bare monoclinic HfO2(-111), C atom (in C6H4N3; bonded to H and 2 C; one of 4 alike) of reacted benzotriazole (split into C6H4N3 (on Hf) and H (on O)), coverage 0.76 per nm²
functional: r2SCAN+rVV10
remark: other products may be lower
C–H bond length: 1.08 Å
C-C bond length (min): 1.38 Å
maximum bond distance r<sub>max</sub>(C–C): 1.40 Å
vertical distance above the highest heavy atom of the adsorbate-free surface: 3.7 Å

corundum (aluminium oxide), F–Hf defect pair (F<sub>O</sub>–Hf<sub>Al</sub>), charge -1, spin 1/2, about C1 symmetry, nucleus: F with 1 Al at 1.76 Å and 1 Hf at 2.11 Å, part of the defect, 2.11 Å from the atom with the most spin
functional: DD-PBE0 on HSE06 geometries
isotropic ¹⁹F hyperfine coupling constant: 81.2 MHz
¹⁹F axial hyperfine parameter (A∥ − a<sub>iso</sub>)/2: 63.9 MHz
site spin magnetisation (Voronoi-cell integration): 0.066 electrons

Mg diffusion along the Σ11 (113)[1-10] symmetric tilt grain boundary in fcc Ir
functional: r²SCAN
remark: this method missed its lab check
diffusion activation energy along [1-10], including any defect formation: 2.80 eV
diffusion activation energy along [33-2], including any defect formation: 3.76 eV
change in diffusion activation energy from bulk to boundary (direction of lowest activation energy): -1.46 eV
Q<sub>gb</sub>,min − Q<sub>bulk</sub> + E<sub>seg</sub>: -1.67 eV

F-covered AlN(0001) (3 F per 4 topmost Al), P atom (bonded to 3 H, and to Al of the surface) of intact adsorbed PH3, coverage 1.00 × 10¹⁴ cm⁻²
functional: PBEsol ΔSCF on r2SCAN+rVV10 geometries
remark: not checked against measurements; the slab has an unscreened polarization field; a bond of the surface opens
ΔBE(P 2p3/2) vs. gas-phase PH<sub>3</sub> (reference P bonded to 3 H): 0.11 eV

amorphous indium zinc oxide with an atomic In:Zn ratio of 1:5, O atom (neighbours Zn at 1.94 Å (which has 4 O), Zn at 1.96 Å (4 O), Zn at 2.00 Å (4 O), In at 2.20 Å (6 O)), melt-quench model no. 1, without defects, 1 eV smearing, energy calibration from the experimental ZnO peak position
functional: r2SCAN with a full core hole
remark: not checked against measurements; a learned potential made the glass
X-ray absorption cross-section σ at O K-edge peak 1 of 2: 1.15 Mb
σ<sub>peak</sub> (O K-edge, 2nd of 2 peaks): 0.34 Mb

hydroxyl-terminated hexagonal La<sub>2</sub>O<sub>3</sub>(0001) with a surface OH density of 10.0 nm⁻², F atom (bonded to 3 La of the surface) of reacted XeF2 (split into Xe (with no bond to the surface) and 2 × F (on La)), coverage 0.83 × 10¹⁴ cm⁻²
functional: r2SCAN ΔSCF on r2SCAN+rVV10 geometries
remark: its lab check passed, but had no case like this; one of several forms of this termination; the surface is metastable, as it has a lower form; other products may be lower; a little less sure, as it converged slowly
BE(F 1s) relative to E<sub>vac</sub> of the surface prior to adsorption (single-line experimental calibration): 687.44 eV

bcc W Σ9 (114)[1-10] symmetrical tilt grain boundary containing Cu, solute in place of W, solute density per area 1.17 nm⁻²
functional: PBEsol+SOC + Landauer transport
remark: the same calculation in r2SCAN missed its lab check on pure metals' clean boundaries; the functionals differ widely on the added resistance; may not be converged
impurity-induced excess boundary resistance (resistance × area): -0.030 fΩ m²
specific resistance: 1.57 fΩ m²
average electron reflection coefficient: 55.8 %
area-normalized Landauer conductance: 0.3566 ×10¹⁵ S/m²

interstitial H near the interface of Al2O3 on In0.5Ga0.5As(110), 8.0 Å into the In0.5Ga0.5As from interface 2, the lower (110) face of In0.5Ga0.5As against Al2O3, bonded to 1 As at charge +1, bonded to 1 Ga at charge -1, Fermi level at the VBM of In0.5Ga0.5As, against H2 molecules
functional: HSE06
remark: one site in one model; not checked against measurements
ΔE<sub>f</sub>, charge state 0: 1.74 eV